First-principles data

Compound, Symmetry, Case, experimental value, Method, Result
Cr2O3, R-3c, +1.5% uniaxial strain along [11-20], "unstrained Cr2O3 (R-3c): ordered moment 2.8 μB (for Cr, 4.2 K)", PBEsol, "largest spin moment on one atom 2.123 μB; energy relative to the unstrained cell 1.194 meV/atom; uniaxial stress, positive in tension 2.839 GPa"
YMo2Co10, Immm, -, -, PBE, largest spin moment on one atom 1.630 μB
MnZnOS, P3m1, -2.25% axial strain in the [0001] direction, -, PBE+U, largest spin moment on one atom 4.511 μB
Ba2FeAl6O12, R-3, -, -, PBE+U, largest spin moment on one atom 3.770 μB
Mn4CoVO8, P-1, -, -, PBE+U, largest spin moment on one atom 4.570 μB
HfVO4, P2_1/c, -, -, LAK, largest spin moment on one atom 1.011 μB
Sr2NiSn2O7, P-42_1m, -, -, PBE+U, largest spin moment on one atom 1.780 μB
Na8Cu3Mn2O10, Cm, -, -, r2SCAN, largest spin moment on one atom 3.640 μB
nickel oxide, P4_2/mmc, in the CuO lattice, unstrained NiO (Fm-3m): ordered moment 1.93 μB (for Ni), PBEsol, largest spin moment on one atom 0.000 μB
Sr6Y2Fe4O15, C2, -, -, r2SCAN, largest spin moment on one atom 3.970 μB
K3MgFe2F9, Cmmm, -, -, PBE+U, largest spin moment on one atom 3.790 μB
MgCoO2, Pmn2_1, (010) in-plane biaxial strain of +2%, -, HSE03, largest spin moment on one atom 2.667 μB